Calculated properties

## Si dangling bond (backed by two Ge and one Si) with added F near the interface of HfO2/SiO2 on Si0.75Ge0.25(001) strained to Si, in Si0.75Ge0.25, 0.6 Å from interface 4 (lower (001) face of Si0.75Ge0.25, against SiO2)
r²SCAN results
remark: one site in one model; the site was built around H, so may be tight; a lower structure may be missing; not checked against measurements
binding energy (positive if bound) relative to interstitial F 6.5 Å into the Si0.75Ge0.25 (Fermi level at the VBM of Si0.75Ge0.25): 2.46 eV
binding energy (positive if bound) relative to interstitial F 6.5 Å into the Si0.75Ge0.25 (Fermi level at mid-gap of Si0.75Ge0.25): 2.74 eV
binding energy (positive if bound) relative to interstitial F 6.5 Å into the Si0.75Ge0.25 (Fermi level at the CBM of Si0.75Ge0.25): 2.39 eV